DFT results

Calculations on CdPd3 (space group P6_3/mmc) with DFT-PBEsol yield a bulk modulus of 166 GPa. With MACE-MPA-0 (machine-learned potential), we obtain for Au4CaPt2 (space group I4/mmm) a bulk modulus of 117 GPa. Calculations on Cd2Cs2OSe2 (space group C2/m) with SevenNet-0+D3(BJ) (machine-learned potential) yield a bulk modulus of 24 GPa. Calculations on ordered Ta0.5Nb2.5W (space group I4/mmm) with PET-MAD-S 1.6 (machine-learned potential) yield a bulk modulus of 137 GPa. Calculations on ordered Hf0.2Ti0.8C (space group I4/mmm) with DFT-PBEsol yield a bulk modulus of 259 GPa. With rigid-ion Morse (force field), we obtain for SrCa2Mg3O6 (space group C2/m) a bulk modulus of 120 GPa. With MACE-MPA-0 (machine-learned potential), we obtain for Sr3BiS4 (space group I4/mmm) a bulk modulus of 50 GPa. With PET-OMAD-S (machine-learned potential), we obtain for AlRhRuTi (space group F-43m) a bulk modulus of 206 GPa.